PBEsol run on Nb6AlAu (space group Pm-3) (remark: doubtful: the cell and its end members may not have kept one structure) finished: energy of mixing ΔE_mix (reference states: Nb3Au and Nb3Al, both in space group Pm-3n) = -3.469 meV per atom